DFT results

HISS+SOC predicts that BeHg₃S₄ (space group P-43m, no. 215) has a mean atomic volume of 21.9 Å³ per atom.